| Formula | Symmetry | System | Functional | Remark | Result |
|---|---|---|---|---|---|
| monoclinic ordered In₀.₁₂₅Al₀.₈₇₅N | Cm | Au atom occupying an Al lattice site, an ordered alloy, on the 4b site with 4 N neighbours at a mean 1.90 Å, with the pure elements as reservoirs | hybrid DFT (HSE06) | not checked against measurements | ΔHf (EF = E_VBM + Eg/2) 7.78 eV; lowest-formation-energy charge state at midgap -1 e; ΔEf(q = -1) with the Fermi energy at the VBM 10.05 eV; ΔEf(q = -2) with the Fermi energy at the VBM 12.73 eV |
| ScAl7N8 | Cm | C on Sc's site, an ordered alloy, with the pure elements as reservoirs | hybrid DFT (HSE06) | a hybrid suits this metal reservoir poorly; not checked against measurements | ΔHf (EF = E_VBM + Eg/2) 6.16 eV; lowest-formation-energy charge state at midgap 1 e; ΔEf(q = +1) with the Fermi energy at the VBM 3.47 eV; ΔEf(q = -1) with the Fermi energy at the VBM 11.92 eV |